First-principles data

Q: What does r2SCAN+D3(BJ) give for BiSbSTeSe in Cm (-1% biaxial strain in the (100) plane)?
A: The lowest optical phonon at the zone centre (negative if imaginary) is 31.63 cm⁻¹.

Task: estimate the r²SCAN result for Sr2MgSb2 in Cmc21 (-1.6% uniaxial strain along [001]).
Answer: calculated band gap 1.17 eV

Q: What does PBEsol give for tetragonal Al2Se2Te in I41md, tetragonal (ε = -4.5% along [100], all other strain components zero)?
A: The static dielectric constant is 9.1.

Q: What does HSE06 give for rhombohedral zirconium indium nitride Zr2InN in R-3m, rhombohedral?
A: The formation energy is -1.15 eV per atom.

Q: What does r²SCAN give for LiC2HO2 in P-1?
A: The static dielectric constant is 4.4.

Q: What does SG4 give for monoclinic ordered Cs0.4Li0.6At in C2/m, monoclinic?
A: The mean electron effective mass is 0.25 electron masses.

Q: What does PBEsol give for orthorhombic Mo2IrRh intermetallic in Pmm2, orthorhombic?
A: The density of states within about 0.2 eV of the Fermi level is 0.712 states/eV per atom, the mean Fermi velocity is 5.265 10⁵ m/s, the shear modulus (Hill average) is 171.0 GPa, the Young's modulus (Hill average) is 435.0 GPa, the Drude plasma energy (mean over directions) is 6.793 eV and the resistivity times mean free path, ρλ (mean over directions) is 6.689 10⁻¹⁶ Ω m².

Task: estimate the PBEsol result for monoclinic InGaBAlSb4 in Pm, monoclinic.
Answer: density of states within about 0.2 eV of the Fermi level 0.057 states/eV per atom, shear modulus (Hill average) 29.77 GPa, Young's modulus (Hill average) 75.74 GPa, Poisson's ratio (Hill average) 0.272, Vickers hardness (empirical estimate) 4.495 GPa and longitudinal speed of sound in a polycrystal 4.192 km/s